First-principles data

CaAl2HfO6 in Imm2, under 12 GPa pressure by mBJ -> calculated direct band gap 5.771 eV
ScAlO3 in R3c, under uniaxial strain of +2.4% in the [11-20] direction by GGA-PBEsol -> calculated direct band gap 4.656 eV
ScInO3 in Cm by LDA -> calculated direct band gap 2.808 eV
AgBiO2 in R-3m by GGA-PBE -> calculated direct band gap 2.045 eV
tetragonal RbTaO3 by HSE -> calculated direct band gap 4.205 eV
Ta2VNbO10 in Amm2, under 15 GPa pressure by PBE0 -> calculated direct band gap 4.132 eV
In3GaSe3S in P3m1, (0001)-plane biaxial strain: -3% by LDA -> calculated direct band gap 0.924 eV
HfTiO4 in P-4m2, keeping the HfSnO4 lattice by RPBE -> calculated direct band gap 2.245 eV